Simulation summary

compound, theory, remark, result
Immm CsS(011) on P42/mnm CoF2(100), r2SCAN+rVV10, -, ideal work of separation (W_sep) 0.277 J/m2; shortest distance across the interface 2.91 Å; interface dipole -2.02 eV
HoMg(100)/Ag₃PO₄(100) junction, r2SCAN+rVV10, this method failed a lab check: work of separation, ideal work of separation (W_sep) 5.59 J/m2
"P-6m2 WC(11-20) on Fm-3m Co(100), fit 4", r2SCAN+rVV10, -, ideal work of separation (W_sep) 4.56 J/m2; shortest distance across the interface 1.98 Å; work function of WC minus that of Co 0.322 eV
Sb₂Se₃(100)/ZnSnP₂(110) junction, r2SCAN+rVV10, -, ideal work of separation (W_sep) 0.533 J/m2; shortest distance across the interface 2.29 Å; interface dipole -0.370 eV